Simulation summary

Q: What does DFT (LDA) give for ordered In<sub>0.5</sub>Ga<sub>0.5</sub>Se [P-3m1]?
A: The calculated smallest direct gap is 0.233 eV.

Task: estimate the PBE+D3(BJ) result for V<sub>W</sub><sup>×</sup> (site 1 of 2) in MoW<sub>2</sub>NbSe<sub>8</sub> [Pmm2] (24-atom cell, chemical potentials of the pure elements).
Answer: formation energy 4.87 eV

Q: What does DFT-PBE give for Ga4AlAs5 [R3m] (remark: without LO-TO splitting)?
A: The highest zone-center phonon frequency is 358 cm⁻¹.

Q: What does PET-OMat-S+D3(BJ) (machine-learned potential) give for Co4SbAs3S4 [R3]?
A: The volume is 14.5 Å³ per atom.

Experiment gives BN (cubic, F-43m) an electron affinity of -0.3 eV.
Q: What does HSE06@PBE give for a 2D sheet of BN [Fmm2] (3-layer slab)?
A: The electron affinity is 1.39 eV.

Q: What does DFT (r2SCAN) give for P<sub>S</sub> (site 3 of 4) in SnHfS<sub>4</sub> [P3m1] (on 1 of 16 sublattice sites) (remark: doubtful: it includes the strain energy of another functional's geometry)?
A: The substitution energy is 3.00 eV.

Q: What does DFT (LDA) give for Fe<sub>W</sub> (site 1 of 4) in ordered WS<sub>0.25</sub>Se<sub>1.75</sub> [P3m1] (on 1 of 12 sublattice sites) (remark: doubtful: it includes the strain energy of another functional's geometry)?
A: The substitution energy is 2.08 eV.

Measurements on Si0.5Ge0.5 (alloy, amorphous) find an optical gap of 1.43 eV (film, hydrogenated a-Si,Ge:H, about 50 at.% Ge, magnetron sputtered, Tauc plot).
Q: What does GFN1-xTB (tight binding) give for ordered Si<sub>0.5</sub>Ge<sub>0.5</sub> [Cm]?
A: The calculated widest gap near the Fermi level is 0.312 eV and the calculated gap between filled and empty levels is 0.312 eV.

Q: What does r2SCAN+D3(BJ) give for a 2D sheet of monoclinic TaTe<sub>2</sub> [C2/m] (layer number N = 1) (remark: doubtful)?
A: The density of states within about 0.2 eV of the Fermi level is 0.460 states/eV per atom.

Q: What does DFT-PBEsol give for Nb<sub>4</sub>CN<sub>2</sub> [I-4m2] (remark: without LO-TO splitting)?
A: The highest zone-center phonon frequency is 630 cm⁻¹.

Experiment gives InCuS2 (I-42d) an ionisation energy of 5.05 eV.
Q: What does DFT-PBE give for the InCuS<sub>2</sub> (11-20) surface [P6<sub>3</sub>/mmc] (film 7.9 angstroms in thickness)?
A: The ionization potential is 5.77 eV.

Q: What does r2SCAN0 give for Zr3GeO8 [Cmmm]?
A: The calculated widest gap near the Fermi level is 5.144 eV and the calculated gap between filled and empty levels is 5.144 eV.